Simulation summary

gaseous BaI2, name: barium diiodide by ωB97X-D3(BJ) → Hirshfeld charge on the Ba atom 0.85 e, Hirshfeld charge on each I atom -0.43 e
gaseous BaF⁺, singlet, cation of: barium monofluoride by ωB97X-D3(BJ) → Hirshfeld charge on the Ba atom 1.40 e, Hirshfeld charge on the F atom -0.40 e
gaseous BaMe⁺, singlet, cation of: methylbarium by ωB97X-D3(BJ) → Hirshfeld charge on the Ba atom 1.35 e, Hirshfeld charge on the methyl ligand -0.35 e
gaseous BaH⁺, singlet, cation of: barium monohydride by ωB97X-D3(BJ) → Hirshfeld charge on the Ba atom 1.31 e, Hirshfeld charge on the H atom -0.32 e
gaseous Ba(OH)2⁻, doublet, anion of: dihydroxobarium by ωB97X-D3(BJ) → Hirshfeld charge on the Ba atom 0.01 e, Hirshfeld charge on each hydroxo ligand -0.50 e, Hirshfeld spin population on the Ba atom 0.98, Hirshfeld spin population on each hydroxo ligand 0.01
gaseous BaBr, name: barium monobromide by ωB97X-D3(BJ) → Hirshfeld charge on the Ba atom 0.43 e, Hirshfeld charge on the Br atom -0.43 e, Hirshfeld spin population on the Ba atom 0.98, Hirshfeld spin population on the Br atom 0.02
gaseous BaH2⁺, doublet, rearranged, cation of: barium dihydride by ωB97X-D3(BJ) → Hirshfeld charge on the Ba atom 0.91 e, Hirshfeld charge on each H atom 0.04 e, Hirshfeld spin population on the Ba atom 0.98, Hirshfeld spin population on each H atom 0.01
gaseous BaH2⁻, doublet, anion of: barium dihydride by ωB97X-D3(BJ) → Hirshfeld charge on the Ba atom -0.18 e, Hirshfeld charge on each H atom -0.41 e, Hirshfeld spin population on the Ba atom 0.97, Hirshfeld spin population on each H atom 0.01
gaseous BaMe2⁻, doublet, anion of: dimethylbarium by ωB97X-D3(BJ) → Hirshfeld charge on the Ba atom 0.10 e, Hirshfeld charge on each methyl ligand -0.55 e, Hirshfeld spin population on the Ba atom 0.95, Hirshfeld spin population on each methyl ligand 0.02
gaseous Ba(OH)⁻, singlet, anion of: hydroxobarium by ωB97X-D3(BJ) → Hirshfeld charge on the Ba atom -0.52 e, Hirshfeld charge on the hydroxo ligand -0.48 e